Compound  Symmetry  Case  Functional  Remark  Lowest thermodynamically stable charge state [e]
rhombohedral BaTiO3  R3m  K on Ti's site  r²SCAN with HSE06 band edges  a further charge may be stable  -3
cubic scandia  Ia-3, No. 206  Li_Sc, Wyckoff 8a site, 6-fold coordinated by O, mean neighbour distance 2.12 Å  HSE06  a further charge may be stable  -2
rhombohedral LAO  R-3c, No. 167  Zr_La  HSE06  a charge may not be stable; this method missed its lab check  -1
Ge4Se3S  P-1  Rh on Ge's site, an ordered alloy, on the 2i site with 1 S + 2 Se neighbours at a mean 2.53 Å  HSE06  a charge may not be stable  -3
cadmium telluride  -  Ir_Cd  r²SCAN+rVV10 with HSE06 band edges  -  -1
α-germanium monotelluride  -  O_Te  HSE06  a charge may not be stable; this method missed its lab check  -4
2H-molybdenum ditelluride  P6_3/mmc, No. 194  Ir_Mo  DD-RSH-CAM  a further charge may be stable  -1
zircon-type ZrSiO4  -  Au_i  HSE06  a lower state may be missing; the guest may have taken a host atom's site; the carriers may be the host's own; a further charge may be stable; this method missed its lab check  -1
luzonite-type Ga0.75Al0.25As  -  Pb_Ga, chemically ordered alloy  r²SCAN with HSE06 band edges  a charge may not be stable; this method missed its lab check  -1
silicon carbodiimide nitride  Aea2, No. 41  Rh_Si  HSE06  the carriers may be the host's own; a charge may not be stable; a further charge may be stable  -4
ordered In0.125Al0.875N  Cm, No. 8  P_Al, ordered compound, not a random alloy, Wyckoff site 2a, 4 × N at d_avg = 1.91 Å  HSE06  a charge may not be stable  -2
ordered Mg0.75Cd0.25Te  P-43m, No. 215  Bi_Te, chemically ordered alloy  HSE06  not checked against measurements  -1